low-density a-InGaZnO4 (5.53 g/cm³) with interstitial H, 168-atom sample no. 4
functional: DD-PBE0 + transition-state theory with r2SCAN prefactors
remark: a learned potential made the glass; the activation energy is too high, to judge by measurements; corrected for the glass's own relaxation
Arrhenius activation energy of the defect diffusivity (q = +1, 100–400 °C): 1.24 eV
Arrhenius pre-exponential of the diffusivity as log10(D0 in cm²/s), q = +1, T = 100–400 °C: -1.9

zinc blende ZnO, stress-free
functional: r2SCAN
cell length a: 4.553 Å